[BEEF-vdW] LaAlSeS in Pm: LaAlSe2–LaAlS2 mixing energy (Pm endmembers as reference) = 32.83 meV atom⁻¹